Computed values

With optB86b-vdW, we obtain for neutral In on the Au site (InAu) in Au₂Cu₃InSn₆ in R3̄, no. 148 (24-atom supercell, referenced to the pure elements) (remark: doubtful: it includes the strain energy of another functional's geometry) a formation energy of 0.77 eV.

Calculations on LaPdAs in Cmcm, no. 63 with optB86b-vdW (remark: doubtful: the average over energy may be far from the value at the Fermi level itself, and can even change the other way) yield a density of states within about 0.4 eV of the Fermi level of 0.484 states/eV per atom.

With RS-DDH, we obtain for TaVO₅ in P4/n, no. 85 an onset of strong absorption (10 per μm) of 4.566 eV, a reflectance at 589 nm of 14.91 %, a refractive index at 589 nm of 2.258, an extinction coefficient at 589 nm of 0.000, a refractive index at 193 nm of 2.531 and an extinction coefficient at 193 nm of 1.683.

With HSE06, we obtain for RuPt in C2/m, no. 12 a density of states within about 0.4 eV of the Fermi level of 0.741 states/eV per atom.

With HSE06, we obtain for a Zr dopant on a vanadium site (Zr_V) in Ta₂VMoC₂ in P3m1, no. 156 (1/4 substitution) (remark: doubtful: the average over energy may be far from the value at the Fermi level itself, and can even change the other way) a density of states within about 0.4 eV of the Fermi level of 0.298 states/eV per atom.

With rev-vdW-DF2, we obtain for a Pd dopant on a Cu site (PdCu) in Cu₃AsS₄ in P4̄3m, no. 215 (16.7% Pd doping) a density of states within about 0.4 eV of the Fermi level of 0.521 states/eV per atom.

Calculations on HgB₂SnO₆ in R3̄, no. 148 with LDA yield an electron effective mass of 0.43 electron masses.

With r2SCAN, we obtain for a Cu dopant on a Rh site (CuRh) in HfRh₂Zn in Fm3̄m, no. 225 (1/16 substitution) a density of states within about 0.4 eV of the Fermi level of 0.350 states/eV per atom.

Calculations on AuCu₂ (001) in I4₁/amd, no. 141 (17.2 Å thick film) with HSE06 yield a computed band gap of 0.00 eV.

With rev-vdW-DF2, we obtain for a Bi dopant on a Sn site (BiSn) in ZrSnS₄ in Pmn2₁, no. 31 (1/4 substitution) a substitution energy of 0.86 eV.

Calculations on PbCdZn₂Se₄ (100) in I4̄, no. 82 (15.3 Å thick film) with r2SCAN yield a surface energy of 0.31 J/m².

Calculations on Ta₄IrC₂ in P2₁/m, no. 11 with TM yield a density of states within about 0.4 eV of the Fermi level of 0.481 states/eV per atom.

Calculations on Tl₂HgSiTe₄ (001) in I4̄2m, no. 121 (17.5 Å thick film) with LDA (remark: doubtful: it includes the strain energy of another functional's geometry) yield a surface energy of 0.63 J/m².

Calculations on LaCu₁₀In in Pmmm, no. 47 with r2SCAN+rVV10 yield a density of states within about 0.4 eV of the Fermi level of 0.384 states/eV per atom.

With PBEsol, we obtain for neutral Ga on the As site (GaAs) (site 1 of 2) in ordered GaAs₀.₇₅Sb₀.₂₅ in I4̄2m, no. 121 (40-atom supercell, referenced to the pure elements) a formation energy of 1.74 eV.

With r2SCAN, we obtain for an Ag dopant on an Au site (AgAu) in α-TiAu (1/16 substitution) a substitution energy of 0.81 eV.